First-principles data

magnesium chromate (space group Cmcm, No. 63) by hybrid DFT (HSE06) → theoretical smallest direct gap 3.87 eV
Ba1 Se6 Sn1 Y2 (space group Pnma, No. 62) by DFT (r2SCAN) → theoretical smallest direct gap 0.75 eV